monoclinic CoNiInSb(100) surface [P2₁, #4], slab thickness = 9.7 Å; HSE12s; workfunction 4.44 eV
tetragonal RuCoNiAl(100) surface [I-4m2, #119], slab thickness = 7.2 Å; DFT-PBEsol; density of states N(E) averaged over approximately E_F ± 0.2 eV 1.291 states/eV per atom; near-E_F spin polarization -36.42 %; largest single-site spin moment (m_max) 1.431 μ_B
Hf2SnGeO8 [Cmm2]; DD-PBE0; calculated largest gap near E_F 4.911 eV; calculated ε(lowest unoccupied) − ε(highest occupied) 4.911 eV
monoclinic WTi₃O₈ [P2/m, #10], neutral Va_Ti (site 2 of 2), 24-atom supercell, referenced to the pure elements; WC (remark: doubtful: it includes the strain energy of another functional's geometry); formation energy 6.27 eV
orthorhombic Ba₂CuF₆ [Cmce, #64]; DFT-HSE06 (remark: doubtful); calculated largest gap near E_F 4.751 eV
Nb2Se [C2/m], (100) surface, 13.9 Å film; DFT-PBEsol; specific surface energy 1.07 J/m^2
rhombohedral InAl₂BP₄ [R3m, #160], neutral Va_B, 32 atoms/cell; DFT-PBEsol (remark: doubtful); M_tot per cell 0.497 μ_B; largest single-site spin moment (m_max) 0.050 μ_B
Re₂SSeTe₂, sheet; MVS; calculated largest gap near E_F 1.307 eV; calculated ε(lowest unoccupied) − ε(highest occupied) 1.307 eV
cubic Be₆Mn₈Si₆O₂₄SeS [P23, #195]; DFT-PBEsol (remark: not the ground state; doubtful: two programs disagree under PBEsol); effective mass of electrons 1.01 mₑ
TiRhAl5 [P4/mmm], Ni substituting for Rh, 1 in 4; DFT-r2SCAN; lattice parameter a 4.106 angstrom; unit-cell parameter c 6.558 angstrom; average bond length at the dopant site (8 nearest neighbors) 2.434 angstrom; change in cell volume per atom -1.135 %
monoclinic LuPd₂Au₂ [C2/m, #12]; DFT-r2SCAN; crystal density 14.79 g cm⁻³; average nearest-neighbor distance 2.851 angstrom; lattice parameter a 9.066 angstrom; length of lattice vector b 4.139 angstrom; unit-cell parameter c 6.423 angstrom; conventional-cell β 133.3 degrees
L21 MnCu₂Al(110) surface, slab thickness = 8.3 Å; DFT-PBEsol; density of states N(E) averaged over approximately E_F ± 0.2 eV 0.526 states/eV per atom; largest single-site spin moment (m_max) 3.793 μ_B
monoclinic Ta₂Mo₂C₃(001) surface [C2/m, #12], slab thickness = 10.4 Å; DFT-PBEsol; workfunction 3.92 eV
orthorhombic BaAgAuF₁₂ [Pmm2, #25]; HSE06+D3; average volume per atom 17.4 Å³/atom
monoclinic Lu₄Sc₂Zn₅Si [Cm, #8]; MACE-MPA-0 (machine-learned potential); bulk modulus B 66 GPa
tetragonal ordered MgS₀.₅Te₀.₅(110) surface [I-42d, #122], slab thickness = 6.4 Å; MS1; specific surface energy 0.48 J/m^2
monoclinic Mg₃CdZn₂Se₆ [Cm, #8], neutral Va_Se (site 6 of 6), 36 atoms/cell; DFT-r2SCAN; mean radial displacement of the defect's first coordination shell (positive outward) -0.303 angstrom; max. displacement of host atoms 0.756 angstrom
monoclinic Ga₅AlAs₂Sb₄ [Cm, #8]; DFT-r2SCAN; lattice parameter a 15.71 angstrom; length of lattice vector b 4.220 angstrom; unit-cell parameter c 10.09 angstrom
cubic ZrFeZn₄ [F-43m, #216], Ni_Fe, substituted fraction x = 1/4; optPBE-vdW; substitutional energy 0.26 eV
monoclinic aluminum niobate [C2/c, #15]; HLE16; ε_∞ (isotropic average) 5.536; polarization-averaged long-wavelength refractive index 2.353
rhombohedral CaScSe₂(10-10) surface [R-3m, #166], slab thickness = 5.7 Å; r2SCAN+SOC (remark: doubtful: it includes the strain energy of another functional's geometry); specific surface energy 1.09 J/m^2
tetragonal Mn₂ZnAl [P4/mmm, #123]; DFT-PBEsol; density of states N(E) averaged over approximately E_F ± 0.4 eV 0.626 states/eV per atom; near-E_F spin polarization -28.42 %; VRH shear modulus G 78.75 GPa; Young's modulus E in the Hill approximation 197.5 GPa; elastic stiffness coefficient c11 209.0 GPa; elastic stiffness coefficient c12 89.03 GPa
La3RhPt2Sn3 [P-62m], (10-10) surface, 6.6 Å film; r2SCAN+SOC (remark: doubtful: it includes the strain energy of another functional's geometry); specific surface energy 1.19 J/m^2
monoclinic Pd₄CuSn(010) surface [C2/m, #12], slab thickness = 12.9 Å; DFT-r2SCAN; workfunction 4.49 eV
orthorhombic Ga₂NAs [Pmc2₁, #26], neutral Va_Ga (site 1 of 2), 32-atom supercell, referenced to the pure elements; PET-OMat-S (machine-learned potential); formation energy 2.33 eV
monoclinic ZrBrCl [P2₁/m, #11], sheet, 2-layer slab; DFT (LDA); E_vac − E_CBM 4.24 eV
orthorhombic ScNiZn₄ [Pmma, #51], Hf_Sc, substituted fraction x = 1/4; DFT-PBEsol; substitutional energy 0.45 eV
rhombohedral BaPdCuSi(11-20) surface [R3m, #160], slab thickness = 4.2 Å; DFT-PBEsol; density of states N(E) averaged over approximately E_F ± 0.2 eV 0.855 states/eV per atom
tetragonal YMn₂GeSi(100) surface [I4mm, #107], slab thickness = 3.9 Å; DFT-r2SCAN (remark: doubtful); density of states N(E) averaged over approximately E_F ± 0.2 eV 0.572 states/eV per atom
rhombohedral CsYIn₂Cl₆ [R3, #146], neutral Y_In (site 2 of 2), 30 atoms/cell; DFT-r2SCAN; M_tot per cell 2 μ_B; largest single-site spin moment (m_max) 0.564 μ_B
tetragonal SrRhGe₂Si [I4mm, #107], neutral Va_Ge, 25-atom supercell, referenced to the pure elements; DFT-r2SCAN; formation energy 1.68 eV
monoclinic Sc₆InS₄ [P2₁/m, #11], neutral Scᵢ, 44 atoms/cell; HISS; density of states N(E) averaged over approximately E_F ± 0.4 eV 0.421 states/eV per atom